We ran LAK on r²SCAN geometries on an O atom (bonded to 1 In, 1 Ga and 2 Zn; 2.96 Å from the defect) at an O vacancy holding one H (charge -1; as H on metal; the missing O was bonded to 1 In and 2 Ga; nearest metals Ga at 1.7 Å, Ga at 1.8 Å, In at 2.4 Å, Zn at 2.8 Å and Zn at 3.2 Å) in amorphous InGaZnO4 (remark: such values missed their lab check; a learned potential made the glass; metals trap two of the electrons, and in HSE06 such forms are almost never as stable as charge +1) and found that its ¹⁷O NMR quadrupolar coupling parameter C_Q is -1.88 MHz.